Relaxed structures from a DFT study of interstitial O near the interface of amorphous Al2O3 on amorphous In3GaZn2O8

They can include metastable forms and reference structures, such as a clean host or a free molecule. Learned potentials proposed many of the starting structures, and made any amorphous part.

A periodic cell (Al52Ga10In30O159Zn20), relaxed in r2SCAN:
271
Lattice="11 0 0 0 11 0 0 0 26.1985" pbc="T T T"
O 0.364 10.086 0.21
O 7.544 9.47 0.252
In 8.237 3.523 0.398
In 2.549 3.737 0.633
O 5.537 7.152 0.604
Zn 6.957 0.242 0.821
Zn 3.623 0.343 0.8
O 9.243 5.187 0.977
Ga 5.727 5.265 1.039
In 3.471 7.454 1.095
In 9.405 9.124 1.09
O 5.983 3.197 1.151
O 1.329 7.742 1.159
O 3.851 5.213 1.407
In 0.105 6.035 1.428
Zn 0.043 2.424 1.633
O 9.176 2.246 1.708
O 3.285 9.671 1.735
O 3.302 2.048 1.918
Zn 1.351 9.736 1.96
O 1.042 3.978 2.268
O 5.854 0.121 2.424
O 9.451 7.493 2.401
O 0.867 0.795 2.566
O 8.857 10.54 2.561
O 6.543 5.637 2.731
Zn 8.472 5.728 2.69
In 5.335 2.13 2.798
O 3.95 7.258 3.154
Zn 4.12 5.192 3.409
Ga 10.325 0.098 3.519
Ga 2.344 1.546 3.469
Zn 8.868 2.745 3.53
O 0.575 6.513 3.605
O 0.243 9.443 3.617
In 4.296 9.455 3.564
O 7.165 1.978 3.932
O 9.449 4.52 3.998
Ga 10.199 7.736 4.113
In 7.271 10.709 4.142
O 4.718 3.542 4.204
O 6.17 8.926 4.189
O 3.562 0.376 4.258
In 0.654 4.433 4.313
Zn 2.318 7.125 4.275
In 6.431 6.887 4.545
O 10.053 1.528 4.593
O 2.653 5.295 4.811
O 1.782 2.583 4.88
O 8.549 7.142 5.003
O 2.953 8.72 5.197
Zn 1.19 9.494 5.355
O 8.876 10.178 5.539
In 6.327 2.882 5.627
O 6.869 4.997 5.654
O 10.861 8.101 5.885
Zn 4.32 0.495 6.03
O 6.36 0.496 5.971
In 8.968 5.005 6.05
In 3.164 3.898 6.172
O 5.155 6.917 6.225
O 0.113 4.843 6.301
In 9.177 1.058 6.46
Zn 1.2 1.597 6.52
O 4.522 2.367 6.592
O 8.149 2.963 6.735
In 8.893 8.424 6.83
O 1.208 10.664 6.836
Zn 0.398 6.57 7.055
In 3.898 8.242 7.095
Zn 5.883 5.489 7.288
O 10.636 1.969 7.52
O 9.378 6.439 7.641
O 4.318 10.277 7.567
O 2.128 2.869 7.715
O 1.798 7.764 7.842
O 4.186 4.724 8.029
O 7.175 8.735 7.961
In 6.437 10.756 7.985
Ga 0.944 9.478 8.187
O 8.362 0.555 8.352
In 4.005 2.547 8.673
O 10.179 9.167 8.743
In 7.789 2.778 8.839
O 5.96 1.723 8.901
O 6.834 4.83 8.885
In 0.386 3.063 9.073
Zn 8.643 5.598 9.227
O 4.396 8.008 9.2
O 9.448 3.859 9.684
Zn 2.274 7.521 9.789
O 1.804 9.652 9.818
In 3.957 10.088 9.821
O 3.262 1.037 9.879
In 6.574 8.162 9.898
In 4.809 5.232 9.996
In 9.283 0.082 10.13
O 6.079 10.204 10.155
O 1.826 3.844 10.345
Ga 10.142 8.062 10.288
O 10.847 1.38 10.369
O 8.501 7.194 10.382
Zn 1.516 0.489 10.584
O 0.515 6.927 10.58
O 4.611 3.272 10.684
Zn 5.953 1.639 10.899
O 7.963 1.659 10.856
O 3.196 6.334 11.016
O 6.023 6.476 11.131
Ga 2.978 2.891 11.539
O 9.825 9.517 11.464
In 9.271 2.911 11.83
In 1.394 5.385 11.836
O 3.743 9.508 11.944
Zn 7.882 6.339 12.109
O 2.098 1.422 12.196
In 4.496 7.457 12.265
O 10.865 3.99 12.399
O 7.955 4.483 12.561
O 6.241 8.576 12.633
O 5.309 1.224 12.651
Zn 5.508 10.345 12.739
O 2.891 4.19 12.837
Ga 9.882 8.953 13.233
O 10.082 1.361 13.307
O 8.68 7.541 13.445
Ga 0.908 1.494 13.553
In 2.497 9.436 13.595
O 0.61 8.44 13.684
O 0.826 5.736 13.974
O 3.389 7.495 13.968
Al 10.946 4.25 14.121
Ga 5.877 2.001 14.193
O 5.668 3.851 14.218
Al 7.514 4.173 14.244
O 7.692 2.37 14.432
Zn 3.857 4.486 14.365
O 1.697 0.116 14.482
In 7.101 8.513 14.537
O 6.293 10.458 14.65
O 0.946 2.927 14.712
O 9.255 9.896 14.729
Al 0.722 7.157 14.937
O 9.421 4.465 14.985
In 9.139 1.061 15.191
O 7.252 5.663 15.32
O 3.243 9.4 15.669
O 10.153 7.231 15.811
Al 3.659 7.623 15.818
O 5.217 1.555 15.93
O 4.039 5.754 15.899
Al 8.942 5.927 15.911
O 5.596 7.657 15.917
O 0.515 9.625 16.146
O 1.918 6.897 16.186
Al 9.646 8.917 16.202
Al 2.07 10.602 16.189
Al 6.124 0.045 16.279
O 2.994 3.526 16.285
Al 5.763 5.832 16.377
Al 1.215 2.66 16.463
O 7.997 8.431 16.573
O 10.389 2.062 16.66
Al 2.364 5.204 16.686
O 7.812 0.377 16.779
O 2.039 1.175 16.929
Al 4.52 2.857 16.96
O 0.635 4.313 17.051
O 5.725 4.162 17.216
Al 9.765 3.562 17.4
O 10.734 9.7 17.419
O 5.468 9.848 17.403
O 8.865 5.139 17.497
Al 6.482 8.26 17.476
O 8.031 2.858 17.825
O 3.853 7.744 17.869
O 6.596 6.4 17.956
Al 7.255 4.433 18.106
O 2.518 10.227 18.178
Al 7.912 1.201 18.342
Al 4.051 9.403 18.342
O 2.536 5.312 18.444
O 4.186 2.031 18.468
Al 2.502 1.165 18.763
O 1.416 2.608 18.883
Al 0.844 9.636 18.895
Al 2.712 6.961 18.96
Al 1.098 4.394 19.092
O 6.46 0.605 19.177
O 10.16 3.501 19.196
O 1.321 7.979 19.195
O 6.802 8.556 19.236
O 9.319 0.9 19.398
O 0.015 5.756 19.475
O 0.811 0.27 19.645
Al 10.87 1.888 19.596
O 10.209 9.122 19.599
Al 7.191 6.824 19.675
O 7.482 4.737 19.864
Al 5.058 1.549 19.976
Al 9.41 5.038 19.982
O 8.897 6.808 20.041
Al 10.643 7.426 19.984
O 4.49 9.376 20.136
Al 6.346 10.007 20.286
O 3.338 0.879 20.414
Al 9.437 10.429 20.384
O 3.419 6.797 20.565
O 1.82 4.363 20.93
O 5.914 6.407 20.857
O 5.894 2.842 20.972
O 7.911 10.246 21.111
O 0.393 1.964 21.339
Al 6.119 4.651 21.305
Al 4.806 7.781 21.295
O 5.534 0.371 21.401
Al 3.751 10.476 21.511
Al 0.911 0.256 21.577
O 2.002 9.846 21.56
O 9.813 4.65 21.67
Al 2.935 5.529 21.674
O 0.129 7.407 21.691
O 10.335 10.547 21.868
O 6.136 8.788 21.973
Al 1.37 3.139 22.114
O 4.359 4.597 22.204
Al 6.478 1.678 22.304
Al 1.667 8.176 22.425
Al 0.112 5.756 22.582
O 3.6 8.337 22.575
O 8.145 2.268 22.687
Al 7.504 9.573 22.684
O 7.162 4.854 22.822
O 1.904 6.337 22.854
O 2.768 2.442 23
Al 8.773 4.045 22.964
O 3.95 10.93 23.323
O 0.649 4.079 23.367
O 1.03 0.479 23.488
Al 4.143 3.425 23.513
O 8.926 8.886 23.5
Al 10.376 9.991 23.509
O 7.003 0.084 23.592
O 5.572 2.393 23.691
O 9.845 5.882 23.849
Al 2.663 0.92 23.928
O 0.71 8.839 23.883
O 4.973 6.452 24.044
Al 6.513 5.76 24.224
Al 4.109 7.919 24.202
Al 8.517 1.493 24.273
Al 5.385 10.802 24.37
Al 9.214 7.366 24.456
O 9.81 0.326 24.625
O 9.312 3.347 24.591
O 5.36 9.095 24.819
O 7.516 7.098 24.858
Al 0.022 3.904 24.982
O 3.988 3.394 25.294
O 2.788 8.061 25.342
Al 0.529 0.641 25.379
O 2.348 0.684 25.605
Al 5.665 2.589 25.595
O 6.551 4.595 25.558
Al 0.997 8.427 25.64
O 7.437 1.784 25.663
O 5.169 0.769 25.841
O 10.234 7.8 25.818
Al 6.518 8.209 25.835
O 0.434 2.372 25.87
O 1.009 4.985 25.978

A periodic cell (Al52Ga10In30O159Zn20), relaxed in r2SCAN:
271
Lattice="11 0 0 0 11 0 0 0 26.1985" pbc="T T T"
O 0.335 10.069 0.214
O 7.535 9.466 0.256
In 8.228 3.509 0.406
In 2.549 3.733 0.65
O 5.532 7.155 0.619
Zn 6.933 0.235 0.81
Zn 3.603 0.336 0.787
O 9.237 5.172 0.982
Ga 5.723 5.264 1.041
In 3.462 7.449 1.097
In 9.396 9.112 1.087
O 5.97 3.186 1.155
O 1.316 7.734 1.16
O 3.85 5.21 1.417
In 0.095 6.027 1.416
Zn 0.043 2.394 1.639
O 9.174 2.231 1.71
O 3.277 9.668 1.735
O 3.295 2.03 1.924
Zn 1.343 9.728 1.96
O 1.041 3.954 2.267
O 5.852 0.107 2.429
O 9.454 7.482 2.398
O 0.867 0.775 2.586
O 8.866 10.52 2.578
O 6.549 5.63 2.729
Zn 8.48 5.71 2.695
In 5.33 2.117 2.8
O 3.953 7.262 3.152
Zn 4.137 5.196 3.419
Ga 2.347 1.526 3.482
Zn 8.876 2.731 3.532
Ga 10.325 0.076 3.551
O 0.584 6.5 3.595
O 0.254 9.427 3.629
In 4.308 9.453 3.553
O 7.167 1.968 3.926
O 9.463 4.506 3.999
Ga 10.219 7.727 4.105
In 7.287 10.705 4.144
O 4.726 3.537 4.208
O 6.179 8.927 4.199
O 3.576 0.366 4.271
In 0.667 4.424 4.305
Zn 2.321 7.119 4.268
In 6.463 6.888 4.529
O 10.061 1.525 4.605
O 2.66 5.287 4.809
O 1.791 2.571 4.895
O 8.575 7.14 5.002
O 2.954 8.715 5.196
Zn 1.202 9.499 5.37
O 8.912 10.185 5.538
In 6.338 2.874 5.621
O 6.906 4.985 5.629
O 10.889 8.089 5.886
Zn 4.353 0.463 6.04
O 6.395 0.492 5.983
In 8.996 4.99 6.053
In 3.17 3.878 6.165
O 5.161 6.88 6.176
O 0.14 4.843 6.295
In 9.205 1.057 6.485
Zn 1.199 1.614 6.55
O 4.532 2.343 6.58
O 8.149 2.955 6.744
In 8.936 8.419 6.819
O 1.169 10.678 6.853
Zn 0.424 6.562 7.055
In 3.917 8.201 7.064
Zn 5.92 5.481 7.252
O 10.626 2.084 7.502
O 9.407 6.427 7.646
O 4.368 10.216 7.555
O 2.157 2.851 7.76
O 1.813 7.759 7.854
O 7.207 8.718 7.912
O 4.207 4.72 7.978
In 6.492 10.745 7.986
Ga 0.958 9.479 8.203
O 8.42 0.543 8.388
In 4.057 2.543 8.657
In 7.806 2.794 8.839
O 10.206 9.159 8.766
O 5.999 1.716 8.889
O 6.854 4.864 8.867
In 0.403 3.083 9.106
O 4.479 7.894 9.145
Zn 8.665 5.609 9.233
O 3.445 0.963 9.844
O 9.45 3.872 9.757
Zn 2.219 7.529 9.804
In 6.612 8.116 9.831
O 1.866 9.633 9.815
In 4.023 9.991 9.801
In 4.771 5.352 9.914
O 6.129 10.146 10.142
In 9.327 0.146 10.21
O 10.986 1.33 10.316
O 1.809 3.994 10.341
Ga 10.117 8.101 10.324
O 8.501 7.195 10.401
Zn 1.694 0.529 10.536
O 4.634 3.367 10.63
O 0.476 6.953 10.629
O 7.944 1.698 10.831
Zn 5.91 1.593 10.867
O 3.177 6.404 11.031
O 6.016 6.489 11.137
Ga 3.04 3.113 11.523
O 9.803 9.534 11.517
In 9.115 3.017 11.877
In 1.351 5.448 11.866
O 3.771 9.515 11.964
O 2.182 1.628 12.084
Zn 7.817 6.442 12.161
In 4.512 7.456 12.309
O 10.932 3.79 12.464
O 5.4 1.214 12.657
O 7.982 4.591 12.675
O 6.261 8.54 12.718
Zn 5.53 10.323 12.771
O 2.908 4.345 12.869
O 9.94 1.381 13.137
Ga 0.726 1.861 13.143
Ga 9.878 8.977 13.296
O 8.7 7.547 13.508
In 2.464 9.439 13.596
O 0.592 8.459 13.76
O 1.484 0.268 13.941
O 0.669 5.778 13.9
O 3.399 7.542 14.006
Ga 5.956 1.983 14.212
O 5.693 3.835 14.243
Al 10.884 4.269 14.18
Al 7.516 4.201 14.342
Zn 3.887 4.464 14.423
O 7.76 2.393 14.486
In 7.136 8.535 14.613
O 0.877 2.916 14.684
O 6.272 10.458 14.688
O 9.228 9.85 14.824
Al 0.673 7.139 14.946
O 9.404 4.505 15.1
O 0.604 10.944 15.057
In 9.286 1.024 15.158
O 7.234 5.703 15.387
O 2.882 9.4 15.693
O 5.266 1.574 15.945
O 4.022 5.78 15.935
O 10.162 7.273 15.892
Al 3.58 7.644 15.855
Al 8.912 6.005 16.005
O 5.57 7.702 15.961
O 3.005 3.517 16.236
O 1.871 6.835 16.164
Al 6.147 0.062 16.316
Al 1.187 2.606 16.411
Al 5.731 5.874 16.425
Al 9.687 8.964 16.356
Al 1.706 10.5 16.436
O 10.376 2.07 16.687
Al 2.35 5.17 16.701
O 8.028 8.407 16.677
O 7.849 0.361 16.784
O 2.063 1.162 16.911
Al 4.529 2.862 16.947
O 0.646 4.282 17.028
O 0.161 9.69 17.093
O 5.706 4.186 17.228
Al 9.748 3.582 17.386
O 5.433 9.861 17.412
Al 6.468 8.281 17.515
O 8.852 5.171 17.571
O 8.013 2.88 17.815
O 3.762 7.783 17.854
O 6.556 6.419 17.997
Al 7.229 4.441 18.129
O 2.507 10.259 18.246
Al 7.904 1.218 18.327
Al 4.024 9.425 18.373
O 4.189 2.063 18.465
O 2.51 5.308 18.454
Al 2.531 1.185 18.734
Al 0.755 9.615 18.799
O 1.406 2.58 18.9
Al 2.659 6.966 18.971
Al 1.071 4.373 19.1
O 6.445 0.62 19.162
O 10.163 3.5 19.184
O 1.281 7.996 19.227
O 6.77 8.565 19.267
O 9.287 0.908 19.394
O 10.096 9.09 19.406
O 10.997 5.76 19.461
O 0.715 0.212 19.643
Al 10.85 1.869 19.585
Al 7.166 6.832 19.708
O 7.452 4.739 19.882
Al 5.056 1.569 19.972
Al 9.389 5.037 19.963
Al 10.605 7.432 19.966
O 8.871 6.805 20.067
O 4.475 9.383 20.152
Al 6.335 10.025 20.3
Al 9.434 10.399 20.325
O 3.33 0.898 20.399
O 3.401 6.794 20.557
O 1.795 4.348 20.928
O 5.894 6.415 20.89
O 5.879 2.852 20.981
O 7.915 10.243 21.099
O 0.374 1.934 21.334
Al 6.101 4.656 21.324
Al 4.784 7.79 21.308
O 5.529 0.388 21.393
Al 0.885 0.221 21.54
Al 3.742 10.507 21.497
O 9.803 4.641 21.648
O 2.019 9.853 21.578
Al 2.91 5.522 21.666
O 0.096 7.43 21.674
O 10.337 10.45 21.818
O 6.115 8.808 21.984
Al 1.338 3.121 22.11
O 4.329 4.593 22.214
Al 6.471 1.691 22.31
Al 1.652 8.173 22.417
Al 0.079 5.756 22.556
O 3.578 8.294 22.59
O 8.134 2.286 22.696
Al 7.502 9.581 22.677
O 7.146 4.857 22.834
O 1.858 6.326 22.832
O 2.735 2.426 23.007
Al 8.777 4.081 22.98
O 3.942 10.926 23.311
O 0.616 4.067 23.361
O 0.988 0.449 23.477
Al 4.111 3.413 23.519
O 8.911 8.886 23.504
Al 10.371 9.982 23.489
O 6.988 0.088 23.584
O 5.552 2.395 23.694
O 9.783 5.872 23.805
Al 2.627 0.886 23.909
O 0.696 8.822 23.883
O 4.952 6.433 24.083
Al 6.499 5.755 24.237
Al 4.095 7.905 24.215
Al 8.507 1.501 24.271
Al 9.193 7.361 24.447
Al 5.372 10.796 24.362
O 9.788 0.316 24.609
O 9.306 3.344 24.605
O 5.341 9.091 24.825
O 7.499 7.096 24.864
Al 0.026 3.863 24.987
O 3.971 3.384 25.302
O 2.771 8.048 25.348
Al 0.505 0.615 25.373
O 2.326 0.639 25.586
Al 5.652 2.583 25.596
O 6.545 4.589 25.57
Al 0.981 8.411 25.638
O 7.423 1.779 25.662
O 5.155 0.761 25.838
O 10.223 7.771 25.811
Al 6.504 8.208 25.839
O 0.426 2.34 25.874
O 1 4.962 25.976

A periodic cell (Al52Ga10In30O159Zn20), relaxed in r2SCAN:
271
Lattice="11 0 0 0 11 0 0 0 26.1985" pbc="T T T"
O 0.379 10.11 0.205
In 8.262 3.508 0.346
O 7.547 9.443 0.259
In 2.529 3.748 0.586
O 5.558 7.113 0.571
Zn 6.939 0.207 0.841
Zn 3.592 0.371 0.791
Ga 5.725 5.231 1.032
O 9.266 5.178 0.95
O 5.972 3.19 1.148
In 3.504 7.46 1.098
In 9.414 9.146 1.101
O 1.367 7.766 1.18
O 3.846 5.214 1.394
In 0.115 6.07 1.428
Zn 0.032 2.496 1.6
O 9.169 2.265 1.71
O 3.288 9.697 1.729
O 3.291 2.081 1.901
Zn 1.355 9.754 1.959
O 1.04 4.021 2.273
O 5.838 0.122 2.445
O 9.437 7.503 2.406
O 0.857 0.843 2.537
O 8.835 10.569 2.548
Zn 8.467 5.734 2.648
O 6.545 5.636 2.719
In 5.315 2.136 2.794
O 3.977 7.278 3.16
Ga 2.324 1.599 3.449
Zn 4.089 5.198 3.388
Ga 10.319 0.156 3.467
Zn 8.851 2.783 3.52
O 0.573 6.561 3.614
O 0.217 9.488 3.602
In 4.301 9.509 3.551
O 7.153 2.003 3.924
O 9.436 4.555 3.994
Ga 10.179 7.765 4.114
In 7.263 10.735 4.148
O 3.548 0.433 4.242
O 4.699 3.56 4.189
O 6.161 8.953 4.199
In 0.638 4.481 4.309
Zn 2.327 7.168 4.263
In 6.401 6.909 4.519
O 10.035 1.553 4.578
O 2.648 5.336 4.81
O 1.764 2.63 4.867
O 8.526 7.175 5.009
O 2.939 8.78 5.175
Zn 1.165 9.538 5.34
In 6.307 2.929 5.602
O 6.84 5.042 5.648
O 8.836 10.211 5.558
O 10.834 8.154 5.884
O 6.325 0.531 5.957
Zn 4.293 0.553 6.017
In 8.948 5.054 6.04
In 3.139 3.934 6.169
O 5.149 6.982 6.234
O 0.099 4.902 6.298
In 9.158 1.098 6.442
Zn 1.167 1.641 6.49
O 4.512 2.422 6.585
O 8.12 3.006 6.718
In 8.858 8.458 6.822
O 1.161 10.716 6.822
Zn 0.38 6.628 7.05
In 3.888 8.32 7.076
Zn 5.856 5.536 7.278
O 10.6 2.079 7.462
O 9.354 6.485 7.644
O 4.283 10.356 7.579
O 2.12 2.876 7.706
O 1.788 7.838 7.813
O 4.168 4.766 8.037
O 7.151 8.793 7.971
In 6.418 10.808 7.966
Ga 0.924 9.537 8.181
O 8.349 0.601 8.337
In 3.998 2.592 8.661
In 7.766 2.814 8.814
O 10.165 9.236 8.764
O 5.94 1.753 8.877
O 6.822 4.876 8.877
In 0.366 3.087 9.056
Zn 8.627 5.65 9.233
O 4.367 8.098 9.2
O 9.416 3.895 9.701
Zn 2.292 7.581 9.743
O 1.806 9.713 9.807
In 3.941 10.157 9.844
In 6.544 8.221 9.891
O 3.283 1.124 9.961
In 4.838 5.266 9.997
In 9.285 0.11 10.11
O 6.054 10.266 10.185
O 10.855 1.392 10.296
O 1.85 3.855 10.295
Ga 10.143 8.114 10.3
O 8.491 7.262 10.38
O 0.516 6.952 10.474
Zn 1.5 0.507 10.624
O 4.658 3.312 10.678
O 7.927 1.67 10.819
Zn 5.93 1.607 10.879
O 3.209 6.391 10.985
O 5.998 6.553 11.125
Ga 3.027 2.879 11.488
O 9.85 9.567 11.492
In 1.428 5.411 11.708
In 9.121 2.993 11.817
O 3.703 9.605 12.024
Zn 7.845 6.48 12.116
O 2.023 1.502 12.197
O 10.909 3.873 12.341
In 4.444 7.517 12.284
O 7.917 4.601 12.531
O 5.324 1.252 12.674
O 6.211 8.581 12.664
O 2.872 4.208 12.789
Zn 5.531 10.372 12.777
O 10.008 1.527 13.244
Ga 0.732 2.203 13.283
Ga 9.896 9.066 13.287
O 8.682 7.655 13.463
O 0.537 6.073 13.557
In 2.523 9.568 13.728
O 0.624 8.66 13.84
Al 10.766 4.591 13.962
O 3.375 7.572 14.012
Ga 5.87 2.083 14.2
O 5.641 3.923 14.195
Al 7.484 4.29 14.236
O 7.677 2.472 14.425
Zn 3.789 4.446 14.382
In 7.063 8.466 14.58
O 1.652 1.382 14.728
O 0.892 3.539 14.697
O 6.304 10.42 14.678
O 9.3 4.699 14.85
Al 0.706 7.203 14.85
O 9.377 9.981 14.833
O 1.312 10.983 14.8
In 9.116 1.108 15.136
O 7.185 5.768 15.326
O 10.186 7.293 15.817
O 2.992 9.338 15.816
O 5.248 1.554 15.927
O 4.016 5.73 15.93
Al 8.884 6.055 15.947
Al 3.585 7.574 15.87
O 5.559 7.677 15.973
O 1.84 6.718 16.077
Al 1.213 2.545 16.193
O 3.027 3.447 16.224
Al 6.135 0.038 16.297
Al 9.741 8.989 16.303
Al 5.726 5.833 16.417
O 10.369 2.113 16.48
Al 1.824 10.495 16.527
O 8.065 8.4 16.604
Al 2.317 5.081 16.709
O 7.822 0.357 16.785
Al 4.533 2.828 16.978
O 0.237 9.695 17.05
O 1.889 1.161 17.138
O 0.696 4.136 17.205
O 5.741 4.142 17.218
Al 9.84 3.525 17.437
O 8.888 5.093 17.443
O 5.468 9.83 17.415
Al 6.519 8.257 17.494
O 8.062 2.818 17.828
O 3.784 7.716 17.87
O 6.619 6.386 17.962
Al 7.291 4.388 18.089
O 2.55 10.21 18.298
Al 7.917 1.17 18.355
Al 4.064 9.364 18.374
O 4.191 2.011 18.49
O 2.552 5.271 18.461
Al 0.788 9.581 18.799
Al 2.5 1.169 18.852
Al 2.696 6.916 18.999
Al 1.12 4.328 19.122
O 6.469 0.562 19.195
O 1.457 2.565 19.212
O 10.132 3.429 19.248
O 1.302 7.943 19.209
O 6.83 8.525 19.246
O 9.321 0.847 19.398
O 10.133 9.044 19.394
O 0.003 5.693 19.466
O 0.739 0.17 19.703
Al 10.863 1.84 19.699
Al 7.205 6.784 19.682
O 7.494 4.693 19.855
Al 5.063 1.489 19.983
Al 9.418 4.987 20.029
Al 10.645 7.376 19.964
O 8.903 6.759 20.079
O 4.528 9.318 20.156
Al 6.378 9.96 20.315
Al 9.477 10.341 20.339
O 3.375 0.813 20.453
O 3.43 6.769 20.591
O 5.921 6.359 20.85
O 5.894 2.795 20.967
O 1.774 4.404 21.005
O 7.957 10.195 21.116
Al 6.11 4.606 21.292
Al 4.839 7.741 21.311
O 5.563 0.308 21.429
O 0.32 1.879 21.459
Al 0.896 0.172 21.591
O 2.023 9.804 21.604
Al 3.766 10.396 21.55
O 9.797 4.63 21.734
Al 2.952 5.513 21.718
O 0.164 7.353 21.67
O 10.36 10.377 21.849
O 6.193 8.73 21.976
Al 1.361 3.091 22.113
O 4.364 4.541 22.204
Al 6.459 1.636 22.285
Al 1.683 8.146 22.439
Al 0.184 5.716 22.598
O 3.651 8.348 22.573
O 8.137 2.158 22.665
Al 7.56 9.514 22.692
O 7.164 4.781 22.803
Al 8.723 3.882 22.909
O 1.96 6.352 22.903
O 2.765 2.365 22.972
O 0.712 4.058 23.378
O 3.959 10.893 23.36
O 1.004 0.38 23.524
Al 4.134 3.353 23.496
O 8.966 8.838 23.541
Al 10.421 9.958 23.536
O 7.043 0.022 23.631
O 5.575 2.332 23.687
Al 2.64 0.864 23.928
O 0.722 8.771 23.903
O 10.077 5.88 23.996
O 5.022 6.447 23.988
Al 6.541 5.717 24.204
Al 4.14 7.899 24.2
Al 8.427 1.342 24.26
Al 5.4 10.771 24.391
Al 9.291 7.328 24.503
O 9.794 0.295 24.63
O 9.272 3.38 24.554
O 5.401 9.06 24.815
Al 10.952 4.065 24.945
O 7.575 7.032 24.855
O 3.993 3.377 25.272
Al 0.495 0.698 25.391
O 2.828 8.067 25.35
O 6.545 4.552 25.538
O 2.319 0.767 25.615
Al 5.664 2.575 25.598
O 7.428 1.752 25.67
Al 1.029 8.427 25.659
O 0.374 2.45 25.841
Al 6.562 8.161 25.815
O 5.168 0.745 25.855
O 10.26 7.809 25.885
O 1.031 5.037 25.984
